DFT results

Crystal, Space group, Case, Method, Remark, Result
periclase (MgO), -, "substitutional Hf impurity at the Mg site, charge 0, spin 1, about C2h symmetry, nucleus: Mg with 6 O at 2.07 to 2.11 Å, 3.05 Å from the atom with the most spin, mean of 2 alike", DD-PBE0 on HSE06 geometries, "the sign means little, as η is near 1", quadrupole coupling eQVzz/h of ²⁵Mg -2.40 MHz
cubic diamond (C), -, "Ge substitutional neighboring a Mg substitutional, charge -1, spin 1/2, about Cs symmetry, nucleus: Mg with 9 C at 1.81 to 2.22 Å and 1 Ge at 2.25 Å, part of the defect, 1.81 Å from the atom with the most spin", r2SCAN on HSE06 geometries, -, quadrupole coupling eQVzz/h of ²⁵Mg -17.3 MHz; net spin on the atom (in its Voronoi cell) 0.020 electrons
wurtzite GaN, P6₃mc, "substitutional Al impurity at the Ga site neighboring a substitutional Mg impurity at the Ga site, charge 0, spin 1/2, about C1 symmetry, nucleus: Mg with 4 N at 2.04 to 2.05 Å, part of the defect, 2.05 Å from the atom with the most spin", r2SCAN on HSE06 geometries, may not be the lowest state of this charge; not fully relaxed; the cell is far too small for this state, quadrupole coupling eQVzz/h of ²⁵Mg -1.01 MHz; net spin on the atom (in its Voronoi cell) 0.001 electrons
w-AlN, -, "substitutional Hf impurity at the Al site neighboring a substitutional Mg impurity at the Al site, charge +1, spin 1/2, about Cs symmetry, nucleus: Mg with 4 N at 1.99 to 2.18 Å, part of the defect, 2.18 Å from the atom with the most spin", PBEsol on HSE06 geometries, -, quadrupole coupling eQVzz/h of ²⁵Mg 13.6 MHz; net spin on the atom (in its Voronoi cell) 0.021 electrons
hexagonal BN, -, "substitutional Mg impurity at the B site neighboring a substitutional O impurity at the N site, at the measured lattice, charge -1, spin 1/2, about Cs symmetry, nucleus: Mg with 3 N at 1.92 to 2.29 Å and 1 O at 2.01 Å, part of the defect, 2.39 Å from the atom with the most spin", r2SCAN on HSE06 geometries, -, quadrupole coupling eQVzz/h of ²⁵Mg 15.8 MHz; net spin on the atom (in its Voronoi cell) 0.161 electrons
4H-SiC, P6₃mc, "substitutional Mg impurity at the Si site neighboring a substitutional P impurity at the Si site, 4H polytype, charge 0, spin 1/2, on the quasi-cubic site of Si and the quasi-cubic site of Si, about C1 symmetry, nucleus: Mg with 4 C at 2.06 to 2.19 Å, part of the defect, 2.19 Å from the atom with the most spin", DD-PBE0 on HSE06 geometries, -, quadrupole coupling eQVzz/h of ²⁵Mg 15.6 MHz; net spin on the atom (in its Voronoi cell) 0.048 electrons
monoclinic ZrO₂, P2₁/c, "substitutional Mg impurity at the Zr site neighboring a substitutional Y impurity at the Zr site, charge 0, spin 1/2, about C1 symmetry, nucleus: Mg with 6 O at 1.98 to 2.30 Å, part of the defect, 2.3 Å from the atom with the most spin", DFT-HSE06, -, quadrupole coupling eQVzz/h of ²⁵Mg 4.77 MHz; field-gradient asymmetry η 0.88; net spin on the atom (in its Voronoi cell) 0.002 electrons
θ-Al₂O₃, -, "substitutional Mg impurity at the Al site, charge +1, spin 1, on the Al site with 6 O at a mean 1.93 Å, about Cs symmetry, nucleus: Mg with 6 O at 1.94 to 2.12 Å, part of the defect, 2.11 Å from the atom with the most spin", DD-PBE0 on HSE06 geometries, -, quadrupole coupling eQVzz/h of ²⁵Mg -10.7 MHz; net spin on the atom (in its Voronoi cell) -0.007 electrons